Calculated properties

rhombohedral HgNi2O3 [R-3m]; r2SCAN+U; cell volume per atom: 11.5 A^3/atom
orthorhombic BaFeGaO4 [Cmc21]; r²SCAN; cell volume per atom: 15.4 A^3/atom
orthorhombic CoNi5Si3 [Pnma]; r²SCAN; cell volume per atom: 10.6 A^3/atom
orthorhombic Cu2Zn2O3 [Amm2], spin-paired calculation; r2SCAN+U; cell volume per atom: 12.4 A^3/atom
trigonal Sc3MgPtP5 [P-3m1]; r2SCAN+rVV10; cell volume per atom: 18.2 A^3/atom
cubic Co7Si [Im-3m]; r²SCAN; cell volume per atom: 10.9 A^3/atom
Ta3Pt4C [R-3m]; r²SCAN; cell volume per atom: 15.1 A^3/atom
BaMnSc2S5 [P21/m]; r2SCAN+U+rVV10; cell volume per atom: 23.1 A^3/atom
LiMnN [P4/nmm]; r²SCAN; cell volume per atom: 10.2 A^3/atom
triclinic GeSe3S [P1]; r2SCAN+rVV10; cell volume per atom: 25.9 A^3/atom
W3MnC4 [P-6m2]; GGA-PBEsol; cell volume per atom: 9.7 A^3/atom
Lu2VO5 [C2/m]; r2SCAN+U; cell volume per atom: 12.2 A^3/atom